Calculated properties

formula, space group, system, theory, remark, result
NiSi₂ (nickel disilicide), "Fm-3m, No. 225", "Cr solute, element-rich limits at μ_i = μ_i(pure element) or where a vacancy formation energy reaches zero, other compounds neglected", optB86b-vdW on r2SCAN geometries, the same calculation in r2SCAN missed its lab check, "activation energy for Ni-vacancy-mediated diffusion at equilibrium under Ni-rich conditions, referenced to the most stable site 6.27 eV; equilibrium activation energy Q for diffusion via Ni vacancies in the Si-rich limit, measured from its lowest-energy site 4.57 eV"
InAlP₂ (P-4m2) at a substitutional Si doping level of 1.4×10²¹/cm³ (12.5% of In positions), -, "neutral dopants arranged periodically in an ordered alloy, fixed undoped r2SCAN cell, without spin-orbit interaction", TASK on r2SCAN geometries, not checked against measurements; the band is ill-defined at some k-points; the Fermi level is uncertain; the sampled k-points may miss some valleys, ε_F − ε_c 0.300 eV
InGaZnO₄ (IGZO), "P2/m, No. 10", "aluminum–vacancy defect pair (Al(Zn)–V(Ga)), cation-ordered structure, total magnetic moment 1 μB for q = -1 and 0 μB for q = -2", r2SCAN, one charge is never the lowest (negative U); the same atoms are lower as another defect; such energies were too low in their lab check, vertical emission energy for recombination of a conduction band electron with the defect in charge state -1 0.66 eV; optical ionization energy (vertical) for electron detrapping from charge -2 1.53 eV; vertical emission energy for radiative hole capture at charge state -2 0.26 eV; vertical absorption energy for exciting a valence band electron to the defect at charge -1 1.13 eV
amorphous oxide of In and Zn in the atomic ratio 5:1, -, "O atom (of a hydroxyl; neighbours In at 2.15 Å (which has 5 O), In at 2.23 Å (5 O), In at 2.44 Å (6 O); H at 0.983 Å; 0.98 Å from the defect) at interstitial H (charge +1; as a hydroxyl; nearest metals In at 2.6 Å, In at 2.8 Å, In at 2.9 Å, In at 2.9 Å and In at 3.1 Å)", LAK ΔSCF on r2SCAN geometries, "a learned potential made the glass; without the cell's charged background, about 0.2 eV higher per unit of positive charge", oxygen 1s core-level binding energy minus its mean value in the film without defects 1.92 eV
rutile germania, "P4₂/mnm, No. 136", "technetium substitutional on germanium (Tc(Ge)), minimum-energy configuration at every charge state", r2SCAN, the supercell may bias an open shell's anisotropy; not checked against measurements, "rate of change of the formation energy with equibiaxial tensile strain in (001), charge +1, Fermi level at the top of the valence band -56 meV/%; dE_f/dε (uniaxial stress ∥ [100], tensile ε > 0, q = +1, E_F = E_VBM) -15 meV/%"
aqueous [NiF(H2O)5]²⁺, -, "octahedral, doublet", ωB97M-V/SMD//B3LYP-D4 with no outer waters, -, HOMO energy -12.024 eV; lowest unoccupied molecular orbital (LUMO) energy (state may be diffuse) -3.520 eV; continuum solvation energy -983.7 kJ/mol; magnitude of the dipole moment with the center of mass as origin 5.82 D
TiO2, I41/amd, "anatase structure, in tension along [001], other stresses relaxed", r2SCAN, past the first instability in r2SCAN, stiffness of the softest long-wavelength acoustic mode at a tensile strain of 17.5% -68.3 GPa; stiffness of the softest long-wavelength acoustic mode at a tensile strain of 20% -334.4 GPa
gas-phase formation of VCl₃I and AlClI₂ from VCl₄ and AlI₃ via ligand exchange, -, -, ωB97M-V on a saddle from the learned potential OrbMol-v2, not checked against measurements; DFT didn't confirm this saddle, "doublet transition-state energy without ZPE, relative to the free reactants -44.3 kJ/mol"
H₂O* → OH* + H* on Hf/N-terminated HfN(100), -, -, r2SCAN+rVV10//rev-vdW-DF2, the same calculation in rev-vdW-DF2 missed its lab check, activation barrier relative to the adsorbed reactant 0.33 eV; apparent activation energy relative to the gas-phase reactant -0.57 eV
gaseous SiH3(NEtMe), -, name: (ethylmethylamino)silane, binary-encounter-Bethe (BEB) theory on G0W0 levels//ωB97X-D3(BJ), not checked against measurements, total ionization cross section at an incident electron energy of 10 eV 0.197 Å²; total ionization cross section at an incident electron energy of 12 eV 0.509 Å²; total ionization cross section at an incident electron energy of 15 eV 2.06 Å²; total ionization cross section at an incident electron energy of 20 eV 5.70 Å²; total ionization cross section at an incident electron energy of 30 eV 11.0 Å²; total ionization cross section at an incident electron energy of 50 eV 15.0 Å²
initially bare GaN(10-10) surface at HBr coverage of 1.0 nm⁻², -, "periodic surface cell, 0.99 nm² in area", r2SCAN+rVV10, -, "mean net atomic charge (Bader) of added Br with 1 Ga neighbours -0.58 e; d(Br-Ga), mean for added Br bonded to 1 Ga 2.314 Å"
dissociation of adsorbed CH₃CH₂OH into adsorbed CH₂CH₂OH and H on Cl-precovered Ru(0001) (5.9 Cl atoms per nm²), -, slab area 1.02 × 10⁻¹⁴ cm² per cell, harmonic transition-state theory on r2SCAN+rVV10//rev-vdW-DF2, "the same calculation in rev-vdW-DF2 missed its lab check on clean surfaces' barriers; the barrier may be too high, as the path starts above the reactants' lowest state; any barrier to entering the layer is left out", "log10(reaction probability per collision from the gas) at 300 °C, site blocking by the layer ignored -1.4"